Task: estimate the DFT-LDA result for a KTe(11-20) slab [P6_3/mmc, #194] (11.1 Å film) (remark: doubtful: it includes the strain energy of another functional's geometry).
Answer: E_surf 0.32 J/m2

Task: estimate the r2SCAN meta-GGA result for InGaNAs [R3m].
Answer: volume per atom 19.1 Å^3/atom

Q: What does r2SCAN+rVV10 give for a MgTi4N5(001) slab [Immm, #71] (7.5 Å film)?
A: The DOS within ~0.2 eV of E_F is 0.588 states/eV per atom.

Q: What does r2SCAN meta-GGA give for Ti4Mo2Si5 [C2/c, #15]?
A: The a is 9.213 Å, the length of lattice vector b is 16.46 Å and the c-axis lattice parameter is 5.017 Å.

Task: estimate the DFT (PBEsol) result for MgPb5S2Se4 [P-1, #2].
Answer: a 4.190 Å, length of lattice vector b 8.419 Å and c-axis lattice parameter 9.450 Å

Task: estimate the BEEF-vdW result for neutral S_Te (site 4 of 4) in a sheet of Ga6Te4SeS (60-atom cell) (remark: doubtful).
Answer: IP 5.61 eV

Q: What does r2SCAN meta-GGA give for Ti_Hf (site 2 of 2) in Sr3CaHf4O12 [Pm, #6] (1 in 8) (remark: doubtful)?
A: The substitutional energy is 1.27 eV.

Q: What does r2SCAN meta-GGA give for Sc_Nb (site 3 of 3) in Nb7Au [P4/mmm, #123] (1 in 28)?
A: The a is 6.540 Å, the c-axis lattice parameter is 3.365 Å, the average nearest-neighbor distance at the 14-coordinate dopant site is 3.074 Å and the lattice volume change on a per-atom basis is 0.541 %.